DFT results

DFT (PBEsol) gives ZrTiCoPd (space group P4mm) (remark: doubtful: it relaxed to a cell whose proportions differ from the given one's by over 8%) a calculated band gap of 0.0 eV.
r2SCAN meta-GGA gives Nb4Pt (space group C2/m) a density of 10.92 g/cm³, an average nearest-neighbor distance ⟨d_NN⟩ of 2.748 Å, an a of 13.41 Å, a unit-cell parameter b of 4.656 Å, a cell length c of 2.780 Å and a conventional unit-cell parameter β of 96.83 °.
DFT (PBEsol) gives BeMg3Se2Te2 (space group Pmm2) an ε(0) of 9.
r2SCAN meta-GGA gives MgHgBe2Te4 (space group P3m1) a formation enthalpy of -0.5 eV per atom.
PET-OMAD-S (machine-learned potential) predicts that Zr2TiPt (space group P4/mmm) has a bulk modulus K of 123 GPa.
LAK predicts that Pd2AuIn (space group P4/mmm) has a formation enthalpy of -0.4 eV per atom.
MS2 gives In2Al2N3As (space group Cmm2) (at p = 1.5 GPa) a mean atomic volume of 15 Å3/atom.
r2SCAN meta-GGA gives MgZrIrIn (space group F-43m) (+1.5% biaxial strain in the (001) plane) a density of 9.686 g/cm³, an average nearest-neighbor distance ⟨d_NN⟩ of 2.866 Å, a shortest Ir–neighbor distance in the first coordination shell of 2.866 Å, a d_max from Ir to its first coordination shell of 2.866 Å and a strain perpendicular to the (001) plane of -2.054 %.
PBE0-1/3 predicts that Sn3Si2Ge (space group Imm2) has a lowest Γ-point phonon frequency excluding acoustic modes (imaginary reported as negative) of 69.97 cm^-1.
MS0 gives Pt2ZnGa2 (space group P-3m1) an electronic density of states near the Fermi level (within about 0.2 eV) of 0.285 states/eV per atom.
PET-MAD-S 1.6 (machine-learned potential) predicts that AlPS2Se2 (space group P1) (remark: without LO-TO splitting) has a top zone-centre optical mode of 514 cm^-1.
PET-OMAD-S (machine-learned potential) predicts that KLiTe (space group P63/mmc) has a bulk modulus K of 17 GPa.
DFT (PBEsol) gives InGa2N3 (space group Imm2) an a of 3.278 Å, a unit-cell parameter b of 9.879 Å, a cell length c of 4.669 Å, a density of 6.509 g/cm³, an average nearest-neighbor distance ⟨d_NN⟩ of 1.976 Å and a shortest In–neighbor distance in the first coordination shell of 2.126 Å.
HSE06 hybrid DFT gives delafossite YCuO2 (space group R-3m) (+2% uniaxial strain along [11-20], other dimensions held) a calculated smallest valence-to-conduction band gap at the same k-point of 4.002 eV.
DFT (PBEsol) predicts that Co2ZrSi2 (space group Fmmm) has a mean atomic volume of 13 Å3/atom.
DFT (PBEsol) gives ScIn2AlN4 (space group P2/m) a mean atomic volume of 11 Å3/atom.
SevenNet-0 (machine-learned potential) predicts that BaHfAs2 (space group R-3m) has a mean atomic volume of 27 Å3/atom.
DFT (PBEsol) predicts that ZrRhPt (space group P6_3/mmc) has an intrinsic resistivity at 300 K of 39 μΩ-cm.
r2SCAN meta-GGA gives KRhSe2 (space group R-3m) a conduction-band effective mass of 0.34 m_0.
DFT (PBEsol) gives double perovskite Ba2MgWO6 (space group Fm-3m) a conduction-band effective mass of 1.04 m_0.
BEEF-vdW gives cubic BaOsO3 (at p = 12 GPa) an electronic density of states near the Fermi level (within about 0.2 eV) of 0.830 states/eV per atom.
rVV10+U gives cubic BaFeO3 an electronic density of states near the Fermi level (within about 0.2 eV) of 0.330 states/eV per atom, a spin polarization near E_F of 14.27 % and a largest on-site spin moment of 3.676 μB.
DFT (PBEsol) predicts that GeSbF5 (space group C2/c) (remark: without LO-TO splitting) has a top zone-centre optical mode of 471 cm^-1.
optB86b-vdW gives BaScMg2In2 (space group P-3m1) an electronic density of states near the Fermi level (within about 0.2 eV) of 0.673 states/eV per atom.